DFT results

Mn3SnO8 [P63mc] / PBE+U / net magnetic moment: 0.75 μB/atom
rutile NiF2 [P42/mnm] / GGA-PBEsol (remark: not the ground state) / net magnetic moment: 0.67 μB/atom
KNaCr₂Se₄ [C2/m], AFM, alternating (010) planes / optB86b-vdW+U / net magnetic moment: 0.00 μB/atom
NiPSe₃ [R3], (0001) biaxial strain, ε = +0.75% / rev-vdW-DF2 / net magnetic moment: 0.00 μB/atom
Mn₂SeTe [Cm] / AM05 / net magnetic moment: 0.00 μB/atom
MnFe₂ [Fmmm], shear strain of +4.5% between the [001] and [100] directions / GGA-PBEsol / net magnetic moment: 1.71 μB/atom
VSnS₂Se₂, isolated sheet, uniaxially strained in-plane by -0.75%, normal to a shortest lattice vector / AM05 / net magnetic moment: 0.13 μB/atom
Ba₂BiIrO₆ [Fm-3m] / AM05 / net magnetic moment: 0.00 μB/atom
Ca2CdNiO6 [P4/mmm], on the lattice of Ca2MnNiO6 / GGA-PBEsol / net magnetic moment: 0.07 μB/atom
Pd3Ni3Mn2N2 [P4mm] / GGA-PBE / net magnetic moment: 1.01 μB/atom
FePt2Mn [Pmmm] / LAK / net magnetic moment: 0.00 μB/atom
CuMnP [P-62m] / r²SCAN / net magnetic moment: 0.91 μB/atom
La₂Co₂AlAs [P4mm], (001) biaxial strain, ε = +1% / GGA-PBE / net magnetic moment: 0.16 μB/atom
BaSr2Co3O6 [C2] / LAK / net magnetic moment: 0.75 μB/atom
CeAu₄Si₂ [Cmmm] / r²SCAN / net magnetic moment: 0.14 μB/atom
Co3InN [Pm-3m] / AM05 / net magnetic moment: 0.50 μB/atom
AuCo2Sn [P-6m2] / GGA-PBE / net magnetic moment: 0.61 μB/atom
Cs4MnNi3F12 [R-3m] / PBEsol+U / net magnetic moment: 0.55 μB/atom
Ta₃CoGa₂C [Fd-3m] / GGA-PBE / net magnetic moment: 0.00 μB/atom
ZnNi₂O₄ [Imma], [100] axis strained uniaxially by -0.75% / GGA-PBEsol / net magnetic moment: 0.01 μB/atom
MnCo₃PbSi₃ [R3] / r²SCAN / net magnetic moment: 0.30 μB/atom
NiBr₂ [R-3m], +2.4% (0001) biaxial strain, out-of-plane dimension fixed / PBE+D3(BJ) / net magnetic moment: 0.67 μB/atom
α-MnS, (001) biaxial strain, ε = -1.2% / rev-vdW-DF2 (remark: not the ground state) / net magnetic moment: 2.11 μB/atom
MnS2 [Pnnm] / LDA (remark: not the ground state) / net magnetic moment: 0.27 μB/atom
MnRh2O4 [Fd-3m], +6.75% shear strain between [001] and [110] / r²SCAN / net magnetic moment: 0.00 μB/atom
VO₂F [P4/mmm], using the NbO₂F cell parameters / rSCAN / net magnetic moment: 0.00 μB/atom
Sr₂MoMnO₆ [P4/mmm] / PBEsol+U / net magnetic moment: 0.47 μB/atom
FeCoP [Amm2] / GGA-PBE / net magnetic moment: 0.70 μB/atom
Co₂InCu [Cm] / r²SCAN / net magnetic moment: 0.81 μB/atom
Rb2CoZnF6 [P4/mmm] / PBE+U / net magnetic moment: 0.30 μB/atom
Mn₂FeCo [P4/mmm] / optB88-vdW / net magnetic moment: 1.76 μB/atom
MoSnPt₂S₈ [C2/m] / GGA-PBE / net magnetic moment: 0.16 μB/atom